Relaxed structures from a DFT study of interstitial O near the interface of SiO2 on the polar faces of 4H-SiC

They can include metastable forms and reference structures, such as a clean host or a free molecule. Learned potentials proposed many of the starting structures, and made any amorphous part.

A periodic cell (C182H16O127Si240, charge -2), relaxed in HSE06:
565
Lattice="10.6704 11.089 0 -11.524 11.089 0 -0.8096 0.6209 25.9901" pbc="T T T"
C 3.637 15.715 0.517
C -7.925 7.624 0.641
C 6.194 6.816 0.699
C -4.942 6.858 0.705
C 3.18 7.56 0.673
C -2.832 9.042 0.7
C 8.292 9.03 0.727
C 4.512 12.702 0.654
C -6.592 12.755 0.677
C 0.561 16.38 0.739
C 1.908 2.381 0.826
C -1.075 3.042 0.823
C 0.972 5.288 0.755
C -1.912 6.066 0.807
C 0.188 8.278 0.824
C -5.789 9.822 0.807
C 5.318 9.79 0.791
C 2.332 10.513 0.767
C -8.763 10.568 0.785
C -0.663 11.194 0.775
C 10.445 11.201 0.8
C -3.552 12.137 0.754
C 7.548 12.12 0.755
C 1.475 13.45 0.767
C -1.495 14.138 0.811
C -4.48 14.983 0.802
C 6.61 14.968 0.791
C -2.316 17.147 0.835
C -0.231 19.376 0.829
C 4.064 4.601 0.866
Si 2.792 5.799 1.239
Si 3.211 13.967 1.238
Si 2.335 16.936 1.184
Si -3.238 7.324 1.342
Si 4.881 8.035 1.304
Si -6.216 8.089 1.341
Si 1.928 8.763 1.344
Si -4.06 10.334 1.292
Si 7.036 10.307 1.283
Si -7.88 14.031 1.341
Si -5.821 16.191 1.336
Si 5.315 16.21 1.297
Si 0.622 3.577 1.414
Si -2.351 4.315 1.399
Si -0.213 6.574 1.444
Si -1.105 9.49 1.374
Si 4.04 11.005 1.358
Si -7.05 11.071 1.372
Si 1.056 11.716 1.37
Si -10.045 11.761 1.415
Si 6.174 13.248 1.355
Si -4.927 13.279 1.359
Si 0.196 14.654 1.394
Si -2.786 15.405 1.408
Si -3.666 18.392 1.356
Si 1.479 19.916 1.359
Si -1.533 20.587 1.398
Si -1.879 12.447 1.511
Si 9.216 12.446 1.522
Si -0.637 17.667 1.454
C 2.333 16.926 3.136
C 2.726 5.842 3.215
C -3.221 7.318 3.232
C -6.214 8.066 3.226
C 4.891 8.051 3.219
C 1.909 8.789 3.249
C -4.059 10.311 3.209
C 7.039 10.301 3.205
C 4.042 11.02 3.246
C 6.172 13.229 3.245
C 3.202 13.976 3.168
C 5.306 16.193 3.2
C -3.633 18.4 3.249
C 1.487 19.89 3.248
C 0.623 3.6 3.297
C -2.359 4.351 3.274
C -0.225 6.565 3.305
C -1.096 9.515 3.263
C -7.055 11.034 3.26
C -10.047 11.746 3.295
C 1.052 11.745 3.261
C -1.912 12.471 3.347
C -4.922 13.239 3.255
C -7.907 13.946 3.267
C 0.206 14.689 3.274
C -2.775 15.44 3.284
C -5.756 16.201 3.265
C -0.635 17.654 3.307
C -1.515 20.603 3.28
C 9.181 12.467 3.356
Si 4.451 6.323 3.836
Si -4.5 8.57 3.836
Si 6.593 8.554 3.834
Si 4.889 14.466 3.842
Si 1.925 15.205 3.823
Si 4.029 17.425 3.825
Si 0.218 1.889 3.937
Si 2.35 4.119 3.86
Si -0.646 4.839 3.9
Si -3.654 5.591 3.851
Si 1.496 7.064 3.881
Si -1.512 7.798 3.885
Si -7.482 9.307 3.869
Si 3.615 9.282 3.857
Si 0.629 10.012 3.874
Si -2.364 10.745 3.902
Si 8.728 10.74 3.907
Si -5.349 11.521 3.87
Si 5.747 11.503 3.861
Si -8.334 12.255 3.902
Si 2.766 12.251 3.852
Si -0.204 12.972 3.92
Si -3.22 13.719 3.897
Si 7.876 13.714 3.892
Si -6.21 14.479 3.868
Si -1.07 15.923 3.898
Si -4.075 16.68 3.882
Si 1.079 18.157 3.858
Si -1.938 18.886 3.895
Si 0.197 21.11 3.894
C -3.654 5.593 5.746
C -4.506 8.562 5.739
C 6.596 8.557 5.742
C 4.89 14.464 5.746
C 1.924 15.208 5.738
C 4.031 17.427 5.731
C 0.204 1.888 5.812
C 2.343 4.116 5.77
C -0.654 4.845 5.782
C 4.458 6.339 5.75
C 1.485 7.075 5.776
C -1.515 7.805 5.773
C -7.485 9.297 5.767
C 3.612 9.295 5.763
C 0.623 10.027 5.776
C 8.726 10.746 5.789
C -2.37 10.751 5.785
C -5.351 11.502 5.766
C 5.746 11.498 5.758
C -8.339 12.241 5.799
C 2.762 12.255 5.76
C -0.219 12.981 5.798
C -3.22 13.717 5.782
C 7.871 13.715 5.776
C -6.202 14.463 5.773
C -1.071 15.932 5.78
C -4.063 16.683 5.775
C 1.074 18.156 5.756
C -1.932 18.89 5.781
C 0.198 21.109 5.789
Si 0.642 3.622 6.386
Si -2.368 4.357 6.369
Si 2.764 5.841 6.386
Si -0.218 6.577 6.373
Si -3.231 7.324 6.358
Si -6.209 8.062 6.369
Si 4.889 8.059 6.369
Si 1.909 8.795 6.388
Si -1.083 9.527 6.394
Si -4.079 10.275 6.395
Si 7.017 10.267 6.394
Si -7.055 11.017 6.401
Si 4.04 11.015 6.384
Si -10.04 11.746 6.415
Si 1.06 11.75 6.399
Si -1.94 12.48 6.384
Si 9.154 12.476 6.385
Si -4.933 13.224 6.384
Si 6.161 13.218 6.373
Si -7.906 13.972 6.395
Si 3.191 13.973 6.383
Si 0.221 14.711 6.379
Si -2.788 15.446 6.38
Si -5.786 16.198 6.364
Si 5.306 16.194 6.356
Si 2.341 16.926 6.382
Si -0.637 17.662 6.372
Si -3.653 18.412 6.369
Si 1.486 19.881 6.392
Si -1.51 20.613 6.402
C -2.369 4.354 8.249
C -0.216 6.58 8.249
C -3.236 7.33 8.236
C 5.3 16.197 8.242
C -3.658 18.422 8.247
C 0.642 3.623 8.263
C 2.761 5.841 8.285
C -6.209 8.06 8.267
C 4.891 8.065 8.268
C -9.187 8.793 8.284
C 1.908 8.8 8.28
C -1.084 9.533 8.282
C -4.08 10.276 8.29
C 7.015 10.277 8.29
C -7.057 11.013 8.296
C 4.036 11.018 8.287
C -10.046 11.752 8.303
C 1.055 11.757 8.293
C -1.943 12.477 8.26
C 9.148 12.474 8.258
C -4.936 13.211 8.268
C 6.154 13.211 8.259
C -7.906 13.968 8.294
C 3.189 13.97 8.286
C 0.222 14.713 8.261
C -2.786 15.442 8.261
C -5.791 16.2 8.251
C 2.335 16.927 8.283
C -0.635 17.668 8.251
C -1.512 20.62 8.289
Si -1.06 3.101 8.84
Si -1.936 6.112 8.819
Si -1.479 14.191 8.85
Si -4.529 14.944 8.836
Si 6.563 14.942 8.83
Si -2.359 17.202 8.826
Si 1.052 5.345 8.899
Si -4.932 6.827 8.884
Si -7.906 7.562 8.915
Si 3.192 7.569 8.904
Si 0.2 8.299 8.895
Si -2.798 9.043 8.899
Si -5.785 9.779 8.922
Si 5.309 9.782 8.919
Si -8.762 10.518 8.916
Si 2.334 10.522 8.912
Si -11.762 11.262 8.907
Si -0.661 11.263 8.904
Si -3.645 12.004 8.915
Si 7.447 12.003 8.912
Si -6.635 12.735 8.937
Si 4.457 12.736 8.937
Si -9.612 13.486 8.917
Si 1.486 13.486 8.922
Si -7.485 15.695 8.908
Si 3.609 15.693 8.914
Si 0.628 16.432 8.91
Si -5.358 17.919 8.888
Si -0.227 19.387 8.901
Si -3.227 20.133 8.904
C -1.053 3.089 10.697
C -1.939 6.118 10.667
C -1.47 14.18 10.711
C -4.54 14.935 10.688
C 6.551 14.934 10.681
C -2.361 17.209 10.675
C 1.048 5.341 10.802
C -4.933 6.827 10.782
C -7.905 7.565 10.821
C 3.194 7.577 10.804
C 0.193 8.294 10.786
C -2.802 9.043 10.794
C -5.787 9.779 10.826
C 5.308 9.786 10.825
C -8.768 10.52 10.804
C 2.327 10.526 10.802
C -11.768 11.272 10.798
C -0.668 11.272 10.797
C -3.644 12.01 10.827
C 7.448 12.01 10.823
C -9.616 13.494 10.818
C 1.481 13.497 10.83
C -7.482 15.695 10.809
C 3.61 15.695 10.823
C 0.624 16.429 10.821
C -5.359 17.92 10.786
C -0.233 19.382 10.793
C -3.23 20.134 10.8
C -6.638 12.732 10.863
C 4.451 12.737 10.869
Si -2.37 4.351 11.079
Si -2.791 15.441 11.089
Si -1.514 1.424 11.445
Si 0.597 3.617 11.424
Si -5.328 5.09 11.384
Si 2.767 5.851 11.409
Si -0.26 6.559 11.381
Si -3.217 7.297 11.38
Si -9.201 8.797 11.417
Si 1.896 8.801 11.407
Si -1.084 9.54 11.388
Si -4.078 10.278 11.435
Si 7.017 10.28 11.437
Si -10.053 11.762 11.396
Si 1.044 11.764 11.405
Si -4.918 13.252 11.448
Si 6.176 13.252 11.446
Si -5.754 16.181 11.381
Si -0.686 17.649 11.396
Si -3.644 18.388 11.386
Si -1.513 20.63 11.392
Si -6.198 8.057 11.46
Si 4.897 8.063 11.457
Si -7.074 10.995 11.477
Si 4.019 10.996 11.481
Si -1.936 12.513 11.45
Si -7.918 13.984 11.472
Si 3.172 13.988 11.499
Si 0.176 14.708 11.455
Si 2.336 16.93 11.45
C -2.364 4.335 12.803
C -2.787 15.427 12.813
C -5.282 5.081 13.265
C 2.787 5.869 13.288
C -0.291 6.529 13.282
C -3.2 7.267 13.275
C -9.222 8.796 13.292
C 1.872 8.796 13.282
C -1.085 9.555 13.257
C -4.082 10.28 13.322
C 7.014 10.281 13.325
C -10.051 11.764 13.251
C 1.044 11.766 13.263
C -5.71 16.172 13.263
C -0.716 17.62 13.299
C -3.628 18.357 13.282
C -1.512 20.645 13.262
C -1.519 1.451 13.419
C 0.557 3.619 13.358
C -6.184 8.054 13.402
C 4.911 8.058 13.401
C -7.08 10.98 13.403
C 4.013 10.978 13.408
C -1.945 12.541 13.426
C -4.908 13.27 13.384
C 6.19 13.267 13.379
C -7.938 14.003 13.419
C 0.133 14.713 13.41
C 2.354 16.947 13.355
C 3.151 14.01 13.465
Si -0.902 4.787 13.819
Si -3.459 5.434 13.782
Si -1.505 7.812 13.836
Si -1.335 15.88 13.842
Si -3.891 16.524 13.787
Si -1.934 18.903 13.845
Si -2.743 2.88 13.862
Si 2.256 4.196 13.921
Si -6.545 6.298 13.916
Si 4.541 6.299 13.895
Si 1.422 7.063 13.857
Si -4.44 8.525 13.947
Si -10.484 10.048 13.875
Si 0.612 10.043 13.877
Si -2.373 10.774 13.919
Si 8.724 10.775 13.921
Si -8.369 12.238 13.946
Si -3.173 13.97 13.87
Si 0.991 18.16 13.891
Si 0.223 1.876 13.966
Si 6.655 8.526 13.953
Si -7.546 9.216 14.034
Si 3.542 9.21 14.039
Si -5.358 11.521 13.966
Si 5.736 11.52 13.965
Si 2.726 12.234 13.963
Si -0.208 12.96 13.991
Si -6.187 14.509 13.95
Si 4.918 14.504 13.957
Si 1.813 15.287 14.039
C -2.37 4.403 15.118
C -2.81 15.495 15.129
H 1.278 7.124 15.304
H 0.833 18.233 15.338
O 2.026 4.527 15.496
O -6.309 6.167 15.546
O 4.729 6.168 15.529
O -1.57 7.944 15.467
O -10.437 10.224 15.518
O 0.658 10.21 15.522
O -2.37 10.512 15.548
O -1.997 19.036 15.476
O 0.42 1.671 15.626
O -4.12 8.562 15.577
O 6.978 8.564 15.584
O 8.726 10.514 15.551
O -5.459 11.539 15.583
O 5.632 11.546 15.581
O -8.585 12.127 15.576
O 2.508 12.112 15.592
O -6.067 14.733 15.584
O 5.081 14.725 15.587
O -7.776 8.947 15.655
O 3.288 8.922 15.656
O -0.015 12.741 15.653
O 1.55 15.588 15.653
Si -2.626 9.003 16.109
Si -3.052 20.096 16.12
H -2.379 4.444 16.203
Si -10.011 11.647 16.203
Si 1.085 11.626 16.22
H -2.829 15.536 16.214
Si -6.419 16.015 16.51
Si 4.746 16.007 16.514
H -0.752 1.794 17.016
Si 2.308 5.129 16.955
O 2.343 6.743 17.088
Si 3.008 8.234 17.119
Si -8.056 8.273 17.119
Si -5.34 11.88 17.144
H -1.162 12.862 17.101
Si 1.96 16.24 17.087
O 2.013 17.854 17.085
Si 5.741 11.849 17.15
O -4.104 12.897 17.329
O 6.966 12.869 17.37
O -7.747 15.687 17.373
O 3.435 15.665 17.391
O -5.34 16.39 17.643
O -4.848 5.287 17.653
O -2.393 8.959 17.676
O -6.677 12.619 17.693
O 4.402 12.58 17.712
O -2.806 20.05 17.689
O 4.462 8.174 17.812
O -9.903 11.506 17.804
O 1.197 11.488 17.821
O -1.129 1.553 17.87
O 1.244 4.354 17.882
O -6.628 8.256 17.857
O 5.976 10.41 17.865
O -5.094 10.461 17.895
O -9.086 9.108 18.045
O -1.545 12.661 17.963
O 2.022 9.094 18.074
O 1.064 15.708 18.321
Si -2.953 13.285 18.394
Si 8.164 13.27 18.377
O -2.404 3.806 18.472
O -2.837 14.908 18.496
Si 5.504 9.07 18.649
O -2.212 6.507 18.694
Si -5.573 9.133 18.692
O -2.624 17.603 18.734
Si -2.769 8.013 18.925
Si -9.66 10.337 18.931
Si -3.184 19.111 18.943
O -4.378 8.109 19.043
O 6.729 8.09 19.028
Si 1.437 10.324 18.959
Si 4.081 13.319 19.122
Si -7.081 13.367 19.078
O -8.653 13.715 19.145
Si -5.242 5.041 19.247
Si -5.727 16.177 19.245
Si 1.663 3.683 19.299
O 2.524 13.715 19.273
O -6.181 14.643 19.398
O 5.014 14.583 19.402
Si -2.425 5.09 19.464
Si -2.883 16.187 19.491
O -0.397 21.126 19.649
H -6.284 5.947 19.72
O 0.025 10.052 19.68
Si 1.432 14.833 19.65
H -6.739 17.112 19.718
O -3.398 12.618 19.796
O 7.796 12.607 19.801
O 0.407 2.951 19.999
O 4.812 9.55 20.009
O -3.897 5.218 20.127
O -6.238 9.637 20.065
O -4.367 16.32 20.114
O 2.068 4.977 20.169
O -2.123 8.64 20.237
O -8.622 10.667 20.15
O 2.485 10.671 20.167
O -6.667 12.326 20.227
O 4.509 12.253 20.241
O 0.067 14.148 20.179
O -2.538 19.745 20.264
O -1.307 4.877 20.597
Si 4.037 10.783 20.687
Si -7.088 10.853 20.695
O -1.794 15.967 20.656
Si -1.074 9.711 20.826
Si -1.462 20.808 20.824
O 1.995 15.776 20.868
Si -0.464 3.627 21.205
O -1.926 11.008 21.299
O 9.266 11.026 21.332
Si -2.896 12.306 21.298
Si 8.286 12.319 21.308
Si -0.967 14.727 21.298
Si 1.765 5.361 21.711
O -1.991 13.579 21.743
O -1.493 2.517 21.757
O 1.108 6.831 21.801
O 0.625 17.819 21.76
O -0.368 8.996 22.069
O -0.695 20.106 22.061
O 0.631 4.265 22.232
O 4.545 10.75 22.219
O -4.224 12.14 22.226
O 6.952 12.092 22.212
Si 1.225 16.368 22.176
O -6.653 10.877 22.254
O 3.226 5.265 22.361
O -0.023 15.345 22.478
Si 0.131 7.65 22.814
Si -0.242 18.742 22.772
Si 5.662 11.57 23.082
Si -5.533 11.709 23.116
O -1.158 6.694 23.164
O -1.541 17.876 23.233
O 2.109 16.628 23.502
O 4.861 12.725 23.849
O -6.312 12.917 23.848
Si 3.71 5.466 23.912
O 0.707 19.05 24.048
O -2.275 4.441 24.143
O -2.659 15.538 24.127
O -6.299 17.174 24.069
O 0.871 8.067 24.152
O 3.553 14.748 24.234
O -6.029 5.975 24.329
O -7.186 8.16 24.275
O -4.481 8.32 24.285
O -2.439 10.436 24.337
O 6.224 10.682 24.288
O -4.995 10.757 24.303
O -1.724 13.128 24.344
O -4.722 19.352 24.315
O -1.305 2.039 24.356
O 4.134 8.421 24.374
O 2.353 9.887 24.382
O -8.688 10.136 24.371
O 0.013 11.211 24.36
O -11.061 11.264 24.366
O 2.275 12.486 24.357
O -8.879 12.705 24.387
O -7.71 15.018 24.371
O -2.763 21.481 24.377
Si -1.511 5.863 24.494
O 2.627 6.507 24.455
Si -1.911 16.954 24.504
Si 3.234 16.251 24.618
Si 2.473 8.204 24.738
Si -5.794 7.512 24.83
Si 5.401 7.539 24.8
Si -8.662 8.579 24.786
Si -3.841 9.751 24.834
Si 3.643 13.244 24.756
Si -7.513 13.499 24.785
Si 7.357 9.696 24.86
Si 1.543 11.132 24.895
Si -9.561 11.357 24.936
Si -1.44 11.624 24.901
Si 9.672 11.641 24.93
Si -2.279 3.114 25.091
Si -2.698 14.203 25.079
O -0.128 5.642 25.335
O -0.494 16.754 25.313
O -2.568 6.758 25.359
O -4.04 13.215 25.367
O 7.052 13.212 25.374
O -2.939 17.826 25.395
H 1.06 3.034 25.72
H -0.607 8.837 25.72
H 4.457 10.389 25.689
H -6.63 10.463 25.705
H 0.586 14.073 25.662
H -5.299 15.627 25.696
H 5.837 15.577 25.686
H -1.065 19.955 25.725
